Computed values

According to PBEsol, tetragonal Pt2Bi (P4/nmm, tetragonal) has a density of states within about 0.2 eV of the Fermi level of 0.511 states/eV per atom.
According to PBEsol, FeB-type YNi has a density of states within about 0.2 eV of the Fermi level of 0.748 states/eV per atom.
According to PBE, hexagonal Ni2AsBr (P-6m2, hexagonal) has a density of states within about 0.2 eV of the Fermi level of 0.796 states/eV per atom and a mean Fermi velocity of 2.880 10⁵ m/s.
At the LDA level, tetragonal Mn2As (P4/nmm, tetragonal) (uniaxially strained by -1.2% along [110]) shows a density of states within about 0.2 eV of the Fermi level of 0.550 states/eV per atom, a spin polarisation near the Fermi level of -45.14 % and a largest spin moment on one atom of 3.063 μB. Experiment gives unstrained Mn2As (tetragonal, P4/nmm) an ordered moment of 3.5 μB (for Mn, 290 K, Mn II site).
According to LDA, tetragonal Fe2CoNi (P4/mmm, tetragonal) has a density of states within about 0.2 eV of the Fermi level of 1.156 states/eV per atom, a mean Fermi velocity of 2.399 10⁵ m/s, a spin polarisation near the Fermi level of -74.10 % and a largest spin moment on one atom of 2.586 μB.
According to r²SCAN+rVV10, monoclinic WP2 (C2/m, monoclinic) has a density of states within about 0.2 eV of the Fermi level of 0.238 states/eV per atom.
According to r²SCAN, cubic SrHg (Pm-3m, cubic) has a density of states within about 0.2 eV of the Fermi level of 0.621 states/eV per atom and a mean Fermi velocity of 6.761 10⁵ m/s.
At the PBE level, orthorhombic ZrMo3N4 (Cmmm, orthorhombic) (in the ZrTi3N4 lattice) shows a density of states within about 0.2 eV of the Fermi level of 0.630 states/eV per atom.
At the PBE level, tetragonal BaNi2As2 shows a density of states within about 0.2 eV of the Fermi level of 0.749 states/eV per atom.
According to WC, cubic PbBi (Pm-3m, cubic) has a density of states within about 0.2 eV of the Fermi level of 0.623 states/eV per atom and a mean Fermi velocity of 11.04 10⁵ m/s.
At the PBEsol level, tetragonal Pt4AgCuIn2 (P4/mmm, tetragonal) (-4.5% [110] uniaxial strain, lateral dimensions fixed) shows a density of states within about 0.2 eV of the Fermi level of 0.231 states/eV per atom.
According to LDA, tetragonal ScZr2C3 (I4/mmm, tetragonal) has a density of states within about 0.2 eV of the Fermi level of 0.321 states/eV per atom.
According to optB88-vdW, monoclinic OsIrSe4 (P2/m, monoclinic) (2 GPa) has a density of states within about 0.2 eV of the Fermi level of 0.968 states/eV per atom.
According to optB88-vdW, Zr2TiPtSi4 (Pm) (-1% biaxial strain in the (001) plane) (remark: doubtful: the average over energy may be far from the value at the Fermi level itself, and can even change the other way) has a density of states within about 0.2 eV of the Fermi level of 0.463 states/eV per atom.
At the LAK level, orthorhombic Ta2HfSi6 (C222, orthorhombic) shows a density of states within about 0.2 eV of the Fermi level of 0.190 states/eV per atom.
At the PBEsol level, ZrWN2 (P-6m2) shows a density of states within about 0.2 eV of the Fermi level of 0.389 states/eV per atom and a mean Fermi velocity of 6.248 10⁵ m/s.
According to r²SCAN, CdI2-type PtSe2 (+1.5% (0001) biaxial strain, out-of-plane dimension fixed) has a density of states within about 0.2 eV of the Fermi level of 0.198 states/eV per atom and a mean Fermi velocity of 4.545 10⁵ m/s.
According to PBEsol, orthorhombic MgScB4 (Pmmm, orthorhombic) has a density of states within about 0.2 eV of the Fermi level of 0.200 states/eV per atom.
According to LDA, orthorhombic ScZr3Si4 (Imm2, orthorhombic) (+3% (001) biaxial strain, out-of-plane dimension fixed) has a density of states within about 0.2 eV of the Fermi level of 0.508 states/eV per atom.
According to SCAN, PdAl (R-3m) (on the lattice of AuAl) has a density of states within about 0.2 eV of the Fermi level of 0.353 states/eV per atom and a mean Fermi velocity of 8.590 10⁵ m/s.
At the r²SCAN level, trigonal Mo2Ru2CN3 (P3m1, trigonal) (12 GPa) shows a density of states within about 0.2 eV of the Fermi level of 0.782 states/eV per atom.
At the PBE level, a 2D slab of TiSe2 (-1.5% in-plane biaxial strain) shows a density of states within about 0.2 eV of the Fermi level of 0.329 states/eV per atom.
At the PBE level, orthorhombic FeCoPtNi (Pmmm, orthorhombic) shows a density of states within about 0.2 eV of the Fermi level of 0.697 states/eV per atom, a spin polarisation near the Fermi level of -49.63 % and a largest spin moment on one atom of 2.906 μB.
According to LDA, a 2D slab of FeI2 has a density of states within about 0.2 eV of the Fermi level of 1.388 states/eV per atom, a spin polarisation near the Fermi level of -99.81 % and a largest spin moment on one atom of 3.415 μB.
At the rev-vdW-DF2 level, CoZrH3 (Cmcm) shows a density of states within about 0.2 eV of the Fermi level of 0.467 states/eV per atom and a spin polarisation near the Fermi level of 1.75 %.
According to PBEsol, rhombohedral SnGe (R3m, rhombohedral) (biaxial ε∥ = -0.8%, (0001) plane) has a density of states within about 0.2 eV of the Fermi level of 0.116 states/eV per atom, an energy relative to the unstrained cell of 1.364 meV/atom and a mean in-plane stress, positive in tension of -0.839 GPa.
According to SCAN, L12 TaIr3 (Pm-3m) (+2.25% biaxial strain in the (001) plane) has a density of states within about 0.2 eV of the Fermi level of 0.327 states/eV per atom, a mean Fermi velocity of 6.527 10⁵ m/s, an energy relative to the unstrained cell of 29.27 meV/atom and a mean in-plane stress, positive in tension of 14.20 GPa.
At the PBE level, C11b Cr2Al (uniaxially strained by +1% along [110]) shows a density of states within about 0.2 eV of the Fermi level of 0.880 states/eV per atom, a mean Fermi velocity of 2.624 10⁵ m/s, an energy relative to the unstrained cell of 1.061 meV/atom and a uniaxial stress, positive in tension of 2.950 GPa.
At the PBE+SOC level, ZnY6Ag (P-6m2) shows a density of states within about 0.2 eV of the Fermi level of 1.231 states/eV per atom.
According to r²SCAN, orthorhombic TiPd martensite (uniaxially strained by +3% along [010]) has a density of states within about 0.2 eV of the Fermi level of 1.150 states/eV per atom, a mean Fermi velocity of 2.856 10⁵ m/s, an energy relative to the unstrained cell of 8.820 meV/atom and a uniaxial stress, positive in tension of 5.460 GPa.
At the PBE level, monoclinic Pd4GeSi3 (Pm, monoclinic) (uniaxially strained by +2% along [100]) shows a density of states within about 0.2 eV of the Fermi level of 0.266 states/eV per atom, an energy relative to the unstrained cell of 1.610 meV/atom and a uniaxial stress, positive in tension of 1.827 GPa.
At the PBE level, a 2D slab of Hf2TiSe3Te3 (+0.5% in-plane biaxial strain) shows a density of states within about 0.2 eV of the Fermi level of 0.239 states/eV per atom, an energy relative to the unstrained cell of 0.315 meV/atom and a mean in-plane stress, positive in tension of 0.303 N/m.